{"compound": "ordered Hf3.75Ti0.25ZnGeC2", "space_group": "No. 156", "method": "r2SCAN+SOC", "density of states within about 0.4 eV of the Fermi level [states/eV per atom]": 0.393}